c-Si, S_Si–C_i, charge +1, spin 1/2, about Cs symmetry, nucleus: S with 1 C at 1.74 Å and 2 Si at 2.26 Å, part of the defect, 1.74 Å from the atom with the most spin | r2SCAN on HSE06 geometries (remark: the isotropic part lacks core polarization) | isotropic ³³S hyperfine coupling a -2.85 MHz | axial ³³S hyperfine coupling b (A∥ = a + 2b) -0.56 MHz